Computed values

## monoclinic zirconia (#14), Zr self-interstitial, charge -1, spin 1/2, about C1 symmetry, nucleus: Zr with 7 O at 2.04 to 2.29 Å, 3.37 Å from the atom with the most spin
DD-PBE0 on HSE06 geometries results
remark: hardly checked against measurements for such a metal; much of the isotropic part may be the PAW potential's error; the isotropic part is numerically unsure by about 3 MHz; the orbital term is left out, and may be large; the isotropic part lacks core polarization
a_iso(⁹¹Zr): -10.7 MHz